compound & case & theory & remark & result \\
\hline
perovskite-type BaTiO$_{3}$ & (111) film at +2% biaxial strain, space group Cm, pseudocubic axes a ≤ b ≤ c, single domain at 0 K and fixed strain & LDA & the same calculation in r2SCAN+rVV10 missed its lab check; the cell is polar, so this may be a frozen ferroelectric's response & mean static relative permittivity 48.2; out-of-plane static κ 47.6; ε$_{a}$(0) 44.8; static relative permittivity along the b axis 49.7; total (ionic + electronic) dielectric constant in the c direction 50.2 \\
Pca2₁ Hf$_{0.5}$Zr$_{0.5}$O$_{2}$ with 3.12% Ca on cation sites, compensated by vacancies on 1.56% of O sites & (111) film, +2% biaxial strain, one Zr$_{16}$Hf$_{15}$CaO$_{63}$ SQS & r2SCAN & not checked against measurements & mean static k value at fixed strain 26.7; out-of-plane static dielectric constant at fixed strain 25.5; one third of the trace of the optical dielectric tensor 4.80; ε$_{11}$^S (static, a = long axis) 21.8; strain-clamped static dielectric constant ε$_{bb}$ 28.5; clamped static relative permittivity along the polar axis c 29.6 \\
tetragonal (P42/nmc) Hf0.5Zr0.5O2 with Ba on 3.12% of the cation sites and compensating vacancies on 1.56% of the O sites & clamped to the polar phase's (111) plane at 0% biaxial strain, in its own lowest orientation, one quasi-random Zr16Hf15BaO63 cell & PBEsol & the same calculation in r2SCAN+rVV10 missed its lab check; the tetragonal cell is distorted, and is tetragonal only on average & mean static k value at fixed strain 37.5; static relative permittivity perpendicular to the film plane, strain held fixed, 4-fold axis inclined about 55° to the normal 33.3; minimum principal value of the static relative permittivity tensor at fixed strain 29.5; middle principal static relative permittivity at fixed strain 34.8; highest principal static k value at fixed strain 48.3 \\
Ce-substituted HfO$_{2}$ (monoclinic, P21/c) with a Ce cation fraction of 3.12% & zero stress, one Hf$_{31}$CeO$_{64}$ special quasirandom structure (SQS) & PBEsol & - & mean static k value at fixed strain 18.7; minimum principal value of the static relative permittivity tensor at fixed strain 15.4; middle principal static relative permittivity at fixed strain 19.3; highest principal static k value at fixed strain 21.4 \\
dual cation-doped m-Hf$_{0.5}$Zr$_{0.5}$O$_{2}$ (P21/c) with Al on 6.25% and Sc on 6.25% of cation sites and charge-compensating vacancies on 3.12% of O sites & zero stress, one Hf$_{14}$Zr$_{14}$Al$_{2}$Sc$_{2}$O$_{62}$ special quasirandom structure (SQS) & r2SCAN+rVV10 & - & mean static k value at fixed strain 18.2; minimum principal value of the static relative permittivity tensor at fixed strain 15.4; middle principal static relative permittivity at fixed strain 18.8; highest principal static k value at fixed strain 20.4 \\
perovskite BaTiO3 with 7 Hf for Ti in 8 formula units & one quasi-random cell, stress-free, space group P4/m, pseudocubic axes a ≤ b ≤ c, single domain at 0 K and fixed strain & PBEsol & the same calculation in r2SCAN+rVV10 missed its lab check; a very soft mode makes the permittivity uncertain along one axis; its symmetry isn't settled & mean static relative permittivity 218; ε$_{a}$(0) 217; static relative permittivity along the b axis 217; total (ionic + electronic) dielectric constant in the c direction 219 \\
Pca2₁ Hf$_{0.5}$Zr$_{0.5}$O$_{2}$ with 6.25% Sc on cation sites, compensated by vacancies on 1.56% of O sites & (111) film, -3% biaxial strain, one Hf$_{15}$Zr$_{15}$Sc$_{2}$O$_{63}$ SQS & r2SCAN & not checked against measurements & mean static k value at fixed strain 22.4; out-of-plane static dielectric constant at fixed strain 23.5; one third of the trace of the optical dielectric tensor 4.84; ε$_{11}$^S (static, a = long axis) 19.0; strain-clamped static dielectric constant ε$_{bb}$ 22.8; clamped static relative permittivity along the polar axis c 25.3 \\
tetragonal (P42/nmc) Hf0.5Zr0.5O2 with Ti on 12.5% of the cation sites & stress-free, one quasi-random Hf14Zr14Ti4O64 cell & HSE06 & the same calculation in r2SCAN+rVV10 missed its lab check; the tetragonal cell is distorted, and is tetragonal only on average & mean static k value at fixed strain 46.7; minimum principal value of the static relative permittivity tensor at fixed strain 19.6; middle principal static relative permittivity at fixed strain 45.9; highest principal static k value at fixed strain 74.7 \\